orthorhombic Li2(NH2)Br (No. 59)
functional: HSE06+D3
total magnetic moment per atom: 0.00 μ_B/atom

rhombohedral LaAl3S6 (No. 146)
functional: DFT (r2SCAN)
total magnetic moment per atom: 0.00 μ_B/atom

orthorhombic Hf2N2S (No. 71)
functional: DFT (r2SCAN)
volumetric mass density: 8.36 g/cm³
formation energy ΔEcp relative to the most competing phases: 44 meV/atom
cohesive energy: 7.00 eV per atom

tetragonal LiZr2In3 (No. 123)
functional: DFT-PBE
formation enthalpy: -0.32 eV per atom